Calculated properties

We ran DFT-r2SCAN on Si_Al (next to 4 N) in Al₅N₄As (space group Cm, monoclinic) (1 in every 15 substituted) and found that its a is 5.492 Å, its lattice parameter b is 17.08 Å, its cell length c is 3.128 Å, its mean distance between the dopant and its 4 nearest neighbours is 1.791 Å and its relative change in volume per atom is -0.412 %. When Al_Zn (site 2 of 4) in Zn₄HgMgTe₆ (space group P3m1, trigonal) (with 25% aluminum) is calculated with DFT-HSE06, the calculated largest spacing between adjacent energy levels near the Fermi level is 0.262 eV and the calculated gap between the highest occupied and lowest unoccupied levels is 0.000 eV. When V₂NbC (space group Cmcm, orthorhombic) is calculated with DFT-PBEsol, the electronic density of states near the Fermi level (within about 0.2 eV) is 0.517 states/eV per atom, the Hill-averaged shear modulus GH is 153.3 GPa, the aggregate Young's modulus Y (VRH) is 384.8 GPa, the Hill-averaged Poisson ratio is 0.255, the polycrystalline longitudinal sound velocity is 7.934 km s⁻¹ and the polycrystalline shear wave velocity is 4.550 km s⁻¹. We ran MACE-MPA-0 (machine-learned potential) on Cu₂Pd₂Ag₄Fe (space group Cm, monoclinic) and found that its enthalpy of formation is 0.05 eV atom⁻¹. We ran MS2 on ramsdellite-type titania(100) surface (film thickness 4.7 Å) and found that its electron affinity χ is 4.59 eV. Experimentally, TiO2 (phase not stated) has an electron affinity of 3.9 eV. When Sc4P3Te (space group P63/mmc) is calculated with DFT-HSE06, the enthalpy of formation is -1.68 eV atom⁻¹. We ran DFT-HSE06 on the (010) surface of Ca6Pt5Ag (space group Cmmm) (22.0 Å film) (remark: doubtful: it includes the strain energy of another functional's geometry) and found that its specific surface energy is 0.75 J m-2. When neutral Va_Rh in Al₃NiRh₂Zr₂Hf (space group Cm, monoclinic) (27-atom supercell, referenced to the pure elements) is calculated with DFT-HSE06 (remark: doubtful: it includes the strain energy of another functional's geometry), the formation enthalpy is 3.00 eV.